DFT results

formula  space group  theory  result
Mn2CdI6  C2/m  r2SCAN+U+rVV10  mh* (∥ b) 0.83 mₑ; mh* (12° from c*) 6.3 mₑ; effective hole mass along a direction 12° from the a axis 13 mₑ
Ta5CeK2O15  P4/mbm  r2SCAN+U  mh* along c 16 mₑ
Ba2La2CoW2O12  R-3m  r2SCAN+U  m* of holes parallel to the (001) plane 2.4 mₑ
La2ZnPtO6  C2/m  r2SCAN  mh* (∥ b) 1.4 mₑ; effective hole mass along a direction 12° from the a axis 2.3 mₑ; mh* (12° from c*) 2.5 mₑ
MnSnMoO6  P42nm  r2SCAN+U  m* of holes parallel to the (001) plane 7.2 mₑ; mh* along c 8.0 mₑ
TiPuKO5  C2/c  r2SCAN  m* of holes at 7° from the c-axis 1.7 mₑ; m* of holes at 7° from the normal to (100) 6.7 mₑ; mh* (∥ b) 8.4 mₑ
SnGeTe2  R3m  r2SCAN+rVV10  m* of holes parallel to the (001) plane 0.30 mₑ; mh* along c 0.75 mₑ
Rb3LiPu2S6  C2/m  r2SCAN+rVV10  mh* (∥ b) 0.86 mₑ; m* of holes at 13° from the normal to (100) 4.9 mₑ; m* of holes at 13° from the c-axis 7.7 mₑ
C12H12Br4CuN2  P-1  r2SCAN+rVV10  effective hole mass along a direction 3° from the a axis 17 mₑ; m* of holes at 10° from the c-axis 24 mₑ
Ti2Ca3O7  Imm2  r2SCAN  mh* (∥ b) 1.1 mₑ; mh* along c 2.1 mₑ; m*h,a 2.6 mₑ
Ca5PbSe6  C2/m  r2SCAN+rVV10  m* of holes at 13° from the normal to (100) 1.6 mₑ; mh* (∥ b) 2.2 mₑ; m* of holes at 13° from the c-axis 4.0 mₑ
CrBeTlTe3  P21/m  r2SCAN+rVV10  mh* (∥ b) 0.52 mₑ; effective hole mass 9° away from the [10−1] direction 0.58 mₑ; effective hole mass 8° away from the [101] direction 1.1 mₑ
PuCoSrO6  P-31c  r2SCAN+U  m* of holes parallel to the (001) plane 2.9 mₑ; mh* along c 2.4 mₑ
Zr2BrCl5  Amm2  r2SCAN+rVV10  m*h,a 0.096 mₑ
CsSnSbF6  P3  r2SCAN  m* of holes parallel to the (001) plane 4.3 mₑ; mh* along c 2.4 mₑ
BiCr2TaO8  Cmmm  r2SCAN+U  mh* (∥ b) 1.9 mₑ; mh* along c 3.6 mₑ; m*h,a 14 mₑ
CrCsH4  C2/m  r2SCAN  mh* along c 1.7 mₑ; hole effective mass perpendicular to the bc plane 20 mₑ
K2AgMgF6  P4/mmm  r2SCAN  m* of holes parallel to the (001) plane 1.6 mₑ; mh* along c 23 mₑ
C7H4S3  C2/c  r2SCAN+rVV10  m*h,a 2.5 mₑ; mh* (∥ b) 3.7 mₑ
GaInSr2Te5  Cmc21  r2SCAN+rVV10  mh* along c 0.52 mₑ; m*h,a 1.2 mₑ; mh* (∥ b) 1.9 mₑ
ReRb3H8  I-42m  r2SCAN  m* of holes parallel to the (001) plane 14 mₑ; mh* along c 13 mₑ
PaNF  R-3m  r2SCAN  m* of holes parallel to the (001) plane 7.2 mₑ; mh* along c 6.1 mₑ
Ca6S5  C2/m  r2SCAN+rVV10  effective mass of holes in the [101] direction 1.9 mₑ; effective mass of holes in the [10−1] direction 8.9 mₑ; mh* (∥ b) 10 mₑ
Na2C6O6S2Cl4·2H2O  P21/c  r2SCAN+rVV10  mh* (∥ b) 1.1 mₑ; mh* along c 1.3 mₑ
InPbS2Br  P21/m  r2SCAN+rVV10  mh* (∥ b) 0.23 mₑ; mh* along c 3.0 mₑ; hole effective mass perpendicular to the bc plane 19 mₑ
PtCs2Br2Cl2  Pmm2  r2SCAN+rVV10  m*h,a 6.8 mₑ; mh* along c 20 mₑ; mh* (∥ b) 23 mₑ
Ga5AgSe8  C2  r2SCAN  effective hole mass 14° away from the [101] direction 0.63 mₑ; effective hole mass 13° away from the [10−1] direction 1.1 mₑ; mh* (∥ b) 1.4 mₑ
Ti2Gd2O7  Cmc21  r2SCAN  m*h,a 2.2 mₑ; mh* along c 7.2 mₑ; mh* (∥ b) 16 mₑ
Li5VO9P2  Ibam  r2SCAN+U  mh* along c 1.3 mₑ
MoW4O12  P1  r2SCAN+U  effective hole mass 2° away from the [110] direction 1.0 mₑ; effective hole mass 26° away from the [1−10] direction 11 mₑ; effective hole mass 10° away from the [1−1−1] direction 31 mₑ
Bi2TlCl7  P-1  r2SCAN+rVV10  hole effective mass at 14° from the b axis 1.1 mₑ; effective hole mass 18° away from the [1−11] direction 2.1 mₑ; effective hole mass 30° away from the [10−1] direction 6.3 mₑ
BiSc2NbO8  Cmmm  r2SCAN  mh* (∥ b) 1.9 mₑ; m*h,a 2.0 mₑ; mh* along c 2.0 mₑ